one adsorbed Cu atom at an A-type step (square microfacet) of Cu(111) with an alternating Cu–Sn step edge by transition-state theory on PBEsol with r2SCAN+rVV10's prefactor (remark: the same calculation in r2SCAN+rVV10 missed its lab check on barriers; the adatom is metastable, as it's lower once it enters or rearranges the surface; the added element's arrangement is assumed) => per-path rate constant for hopping along the foot of the step at 25 °C 6.8e+07 s⁻¹, per-path rate constant for hopping along the foot of the step at 100 °C 5.9e+08 s⁻¹, per-path rate constant for hopping along the foot of the step at 250 °C 7e+09 s⁻¹, per-path rate constant for hopping along the foot of the step at 400 °C 2.7e+10 s⁻¹